First-principles data

Within DFT-PBEsol, LiLa2CuO2S2 in P-4m2 (-1.6% biaxial strain in the (100) plane) (remark: without LO-TO splitting) is found to have an ω_max(Γ) of 488 cm-1.
Within DFT-r2SCAN, the sodium lithium scandium selenide NaLiSc2Se4 in I-4 (remark: without LO-TO splitting) is found to have an ω_max(Γ) of 291 cm-1.
the Hf-Sc-Zn-Ga compound HfScZnGa in I-4m2 (at the lattice parameters of HfTiZnGa) was studied in DFT-HSE06 (remark: without LO-TO splitting), where its ω_max(Γ) equals 281 cm-1.
Within DFT-r2SCAN, Sn5Ge4Si in Imm2 (+1.5% shear, axes [001] and [100]) (remark: without LO-TO splitting) is found to have an ω_max(Γ) of 346 cm-1.